First-principles data

YGaF6(0 0 1) surface in Fm-3m, slab thickness = 12.2 Å by DFT (r2SCAN) => surface energy 0.7 J m-2
Sc2PtPd in Fm-3m, (110) surface, 13.8 Å film by r2SCAN+SOC (remark: doubtful: it includes the strain energy of another functional's geometry) => surface energy 1.3 J m-2
Rh5Cu(1 1 0) surface in P4/mmm, slab thickness = 5.7 Å by DFT (LDA) (remark: doubtful: it includes the strain energy of another functional's geometry) => surface energy 2.9 J m-2
CoPt2 in I41/amd, (001) surface, 11.4 Å film by hybrid DFT (HSE06) (remark: doubtful: it includes the strain energy of another functional's geometry) => surface energy 2.2 J m-2
Lu2TiO5(0 0 1) surface in Cmcm, slab thickness = 15.4 Å by hybrid DFT (HSE06) => surface energy 1.4 J m-2
Cs2AuCdO(0 1 0) surface in P21/m, slab thickness = 4.9 Å by DFT (r2SCAN) => surface energy 0.2 J m-2
Pd2Al in I4/mmm, (101) surface, 14.1 Å film by HISS (remark: doubtful: it includes the strain energy of another functional's geometry) => surface energy 1.8 J m-2
Cd2SnSiP4 in I-4, (100) surface, 11.5 Å film by HISS (remark: doubtful: it includes the strain energy of another functional's geometry) => surface energy 1.0 J m-2
InAl3N4 in R3m, (11-20) surface, 8.0 Å film by DFT (PBEsol) => surface energy 1.8 J m-2
Mg2Zn3S4Se(0 1 0) surface in Cm, slab thickness = 7.8 Å by HISS+SOC (remark: doubtful: it includes the strain energy of another functional's geometry) => surface energy 0.5 J m-2
Pt4Ni4Ga(1 1 0) surface in I4/mmm, slab thickness = 11.1 Å by hybrid DFT (HSE06) (remark: doubtful: it includes the strain energy of another functional's geometry) => surface energy 1.7 J m-2
Nb2VC2 in C2/m, (001) surface, 22.1 Å film by DFT (r2SCAN) => surface energy 2.7 J m-2
CoNi2Cu(1 1 0) surface in P4/mmm, slab thickness = 3.5 Å by PBEsol+SOC => surface energy 2.5 J m-2
W2RuSe4 in P-1, (001) surface, 13.4 Å film by DFT (r2SCAN) => surface energy 0.3 J m-2
IrGe in Pnma, (110) surface, 6.0 Å film by DFT (r2SCAN) => surface energy 1.7 J m-2
RbI3 in Pnma, (010) surface, 13.1 Å film by mBEEF (remark: doubtful: it includes the strain energy of another functional's geometry) => surface energy 0.1 J m-2
YScCu(1 1 0) surface in I4mm, slab thickness = 11.7 Å by DFT (PBEsol) => surface energy 1.1 J m-2
CdSb2 in P-3m1, (0001) surface, 11.0 Å film by DFT (r2SCAN) => surface energy 0.8 J m-2
Cu2FeAlO4(11-20) surface in P-3m1, slab thickness = 4.2 Å by rigid-ion Morse (force field) => surface energy 1.8 J m-2
Tl2PtCl5Br(1 0 0) surface in I4mm, slab thickness = 6.9 Å by r2SCAN+rVV10 => surface energy 0.2 J m-2
wolframite-type ScNbO4 in P2/c, (110) surface, 7.3 Å film by GAM (remark: doubtful: it includes the strain energy of another functional's geometry) => surface energy 1.2 J m-2
Ca3Pd2Sn3 in C2/m, (010) surface, 9.2 Å film by HSE12s (remark: doubtful: it includes the strain energy of another functional's geometry) => surface energy 1.0 J m-2
Pd5Zn4Al(1 0 1) surface in P4/mmm, slab thickness = 9.0 Å by PET-OMat-S (machine-learned potential) => surface energy 1.4 J m-2
Fe3Ir(1 0 0) surface in Pmmn, slab thickness = 4.0 Å by DFT (r2SCAN) (remark: doubtful) => surface energy 2.1 J m-2